Mn3CoSi4 [R3, rhombohedral], (0001) facet by r²SCAN → specific surface energy 1.98 J/m^2
TaO2 [P21/c], (001) surface by r²SCAN → specific surface energy 1.32 J/m^2
ThPb [I41/amd, tetragonal], (114) facet by r²SCAN (remark: perhaps lowered by a distortion) → specific surface energy 0.78 J/m^2
SrZn2Sb2 [P-3m1, trigonal], (10-11) facet by r2SCAN+rVV10 → specific surface energy 0.46 J/m^2
AlSb15Br48 [Cm, monoclinic], (31-1) facet by r2SCAN+rVV10 → specific surface energy 0.16 J/m^2
Cu2ZnSiTe4 [I-4], (110) surface by r2SCAN+rVV10 (remark: may be polar) → specific surface energy 0.55 J/m^2
manganese(II) aluminate spinel, (100) facet by r2SCAN+U (remark: may be polar) → specific surface energy 1.95 J/m^2
ScNi4Zn [F-43m, cubic], (211) facet, spin-unpolarized by RPBE → specific surface energy 1.69 J/m^2
La4PbSb2 [I-42d, tetragonal], (321) facet by r2SCAN+rVV10 → specific surface energy 1.01 J/m^2
Ra2ZrS4 [I4/mmm, tetragonal], (001) facet by r²SCAN → specific surface energy 0.35 J/m^2
sodalite-type Sr4Al6O12S, (321) facet by r²SCAN (remark: may be polar) → specific surface energy 1.34 J/m^2
Ba6Ga2O [P21/c, monoclinic], (010) facet by r²SCAN → specific surface energy 0.35 J/m^2
W2Mo3Si3 [Ibam], (010) surface by r²SCAN → specific surface energy 2.48 J/m^2
Sr3Bi2O [Cmcm, orthorhombic], (150) facet by r²SCAN → specific surface energy 0.50 J/m^2
Mn2Ga5 [P4/mbm], (210) surface by r²SCAN → specific surface energy 0.98 J/m^2
Ga7Al24AsN32 [Cm, monoclinic], (110) facet by r²SCAN → specific surface energy 1.91 J/m^2
HfTaV4 [F-43m, cubic], (311) facet by r²SCAN → specific surface energy 2.32 J/m^2
PrIrAl4Si2 [P4/mmm, tetragonal], (100) facet by r²SCAN → specific surface energy 1.18 J/m^2
GeAs2Te4 [R3m], (0001) surface by r2SCAN+rVV10 → specific surface energy 0.17 J/m^2
Ho3SnSe2 [P-3m1, trigonal], (01-13) facet by r2SCAN+rVV10 → specific surface energy 0.89 J/m^2
Sc4As3Te [Cmmm, orthorhombic], (010) facet by r²SCAN → specific surface energy 0.62 J/m^2
ScMgCo4B4 [Cmmm, orthorhombic], (131) facet, spin-unpolarized by r²SCAN → specific surface energy 2.17 J/m^2
KNd2NbO6 [P21/c, monoclinic], (110) facet by r²SCAN → specific surface energy 0.90 J/m^2
SbB3O6 [C2], (20-1) surface by r²SCAN (remark: may be polar) → specific surface energy 0.85 J/m^2
MgHg8Cd7O16 [C2/m], (120) surface by r²SCAN → specific surface energy 0.43 J/m^2
SrPdSn3 [I4mm, tetragonal], (103) facet by r²SCAN → specific surface energy 0.68 J/m^2
Y2Zr3Si4 [P41212, tetragonal], (112) facet by r2SCAN+rVV10 → specific surface energy 2.10 J/m^2
ZnAl2GeN4 [I-42m, tetragonal], (102) facet by r²SCAN → specific surface energy 2.30 J/m^2
ZrCuSiP [P4/nmm, tetragonal], (111) facet by r²SCAN → specific surface energy 1.63 J/m^2
Hf2InGa2 [P4/mbm, tetragonal], (201) facet by r²SCAN → specific surface energy 1.31 J/m^2
Y16Mo15SbO48 [P-1, triclinic], (110) facet by r2SCAN+U (remark: may be polar) → specific surface energy 1.62 J/m^2
Hf6Zr3N [Cmc21], (100) surface by r²SCAN → specific surface energy 1.88 J/m^2